First-principles data

At the PET-OMat-S (machine-learned potential) level, substitutional Al on the Co site (Al$_{Co}$) in B2 CoGa (sublattice concentration 1/16) shows a substitution energy of 1.37 eV.
According to DFT-HSE06, Mg$_{2}$PdZn$_{5}$ (space group I4/mmm) has a density of states N(E) averaged over approximately E$_{F}$ ± 0.4 eV of 0.265 states/eV per atom.